Simulation summary

Sr2AgZn in P4/mmm
functional: PBEsol
lowest optical phonon at the zone centre (negative if imaginary): 64.19 cm⁻¹

Zr2AgAl in I4/mmm
functional: EAM (force field)
lowest optical phonon at the zone centre (negative if imaginary): 110.9 cm⁻¹

BaRuZnP in P4/nmm
functional: PBEsol
lowest optical phonon at the zone centre (negative if imaginary): 37.95 cm⁻¹

BaGaIrO6 in P312
functional: PBEsol
lowest optical phonon at the zone centre (negative if imaginary): 81.01 cm⁻¹

AuCu3In in Imma
functional: PET-MAD-S 1.6 (machine-learned potential)
lowest optical phonon at the zone centre (negative if imaginary): 47.08 cm⁻¹

AgRu2Y4 in R-3m
functional: PET-OMat-S (machine-learned potential)
lowest optical phonon at the zone centre (negative if imaginary): 85.28 cm⁻¹

Hf2N4NbV in Cm
functional: PBEsol
lowest optical phonon at the zone centre (negative if imaginary): 126.9 cm⁻¹

Cu2GaMn in Fm-3m
functional: SevenNet-l3i5 (machine-learned potential)
lowest optical phonon at the zone centre (negative if imaginary): 133.1 cm⁻¹

Mg2Cd2HgTe5 in Imm2
functional: PBEsol
lowest optical phonon at the zone centre (negative if imaginary): 22.55 cm⁻¹

MgRu2Sn2 in P4/mbm
functional: PBEsol
lowest optical phonon at the zone centre (negative if imaginary): 57.56 cm⁻¹

YPd2ZnGa2 in P-3m1
functional: PBEsol
lowest optical phonon at the zone centre (negative if imaginary): 80.97 cm⁻¹

CdPb4S5 in I4/m
functional: PBEsol
lowest optical phonon at the zone centre (negative if imaginary): -37.62 cm⁻¹

NbNiTa in Fmmm
functional: PET-OMat-S (machine-learned potential)
lowest optical phonon at the zone centre (negative if imaginary): 102.7 cm⁻¹

Zn2Ga2Al3 in C2/m
functional: PBEsol
lowest optical phonon at the zone centre (negative if imaginary): 48.52 cm⁻¹

Ir2MgRhY3Zn2 in Amm2
functional: PBEsol
lowest optical phonon at the zone centre (negative if imaginary): 86.99 cm⁻¹

ordered Sn0.25Ge0.75Se0.75Te0.25 in R3m
functional: PBEsol
lowest optical phonon at the zone centre (negative if imaginary): 47.77 cm⁻¹

BaP2Zr in R-3m
functional: PBEsol
lowest optical phonon at the zone centre (negative if imaginary): 102.5 cm⁻¹

Pt2Ta in Pnma
functional: EAM (force field)
remark: doubtful: it relaxed to a cell whose proportions differ from the given one's by over 8%
lowest optical phonon at the zone centre (negative if imaginary): 31.57 cm⁻¹

AgCl6InRb in C2
functional: PET-OMat-S (machine-learned potential)
lowest optical phonon at the zone centre (negative if imaginary): 39.49 cm⁻¹

Rb4KI5 in I4/mmm
functional: MACE-MPA-0 (machine-learned potential)
lowest optical phonon at the zone centre (negative if imaginary): 14.86 cm⁻¹

AuIn2Pd8 in C2/m
functional: PET-MAD-S 1.6 (machine-learned potential)
lowest optical phonon at the zone centre (negative if imaginary): 75.12 cm⁻¹

Pt3Sn2 in Pnma
functional: PET-OMat-S (machine-learned potential)
lowest optical phonon at the zone centre (negative if imaginary): -34.25 cm⁻¹

Ag4Al2La in I4/mmm
functional: PBEsol
lowest optical phonon at the zone centre (negative if imaginary): 45.13 cm⁻¹

Zn2SnSiAs4 in I-42m
functional: PBEsol
lowest optical phonon at the zone centre (negative if imaginary): 63.55 cm⁻¹

Co2LaY in Amm2
functional: PET-OMat-S (machine-learned potential)
lowest optical phonon at the zone centre (negative if imaginary): 79.03 cm⁻¹

Cu5Pt6Sb in Immm
functional: PBEsol
lowest optical phonon at the zone centre (negative if imaginary): 65.56 cm⁻¹

GeSi4Sn in I-4m2
functional: PET-OMat-S (machine-learned potential)
lowest optical phonon at the zone centre (negative if imaginary): 80.86 cm⁻¹

Ni7Pd5 in C2/m
functional: MACE-MPA-0 (machine-learned potential)
lowest optical phonon at the zone centre (negative if imaginary): 63.31 cm⁻¹

SnHgSe2 in R3m
functional: LDA
lowest optical phonon at the zone centre (negative if imaginary): 28.80 cm⁻¹

Mo2Se4Te2W in Cm
functional: PET-OMat-S+D3(BJ) (machine-learned potential)
lowest optical phonon at the zone centre (negative if imaginary): 75.27 cm⁻¹

AlNSiTi in P63mc
functional: PBEsol
lowest optical phonon at the zone centre (negative if imaginary): -25.50 cm⁻¹

ZrAuIn in P-62m
functional: PBEsol
lowest optical phonon at the zone centre (negative if imaginary): -31.78 cm⁻¹